Computed values

We ran LDA on r2SCAN+rVV10 geometries on an unsupported (112) thin film of I41/amd anatase TiO2 with a thickness of 6 metal-atom layers (in-plane lattice relaxed, with areas as cut, bare) (remark: not checked against measurements; these methods wrongly put other TiO2 phases below rutile) and found that its total energy referenced to the bulk rutile structure (space group P42/mnm) is 294.9 meV per cation and its relative energy of the corresponding bulk phase (bulk rutile, P42/mnm, taken as zero) is -35.8 meV per cation.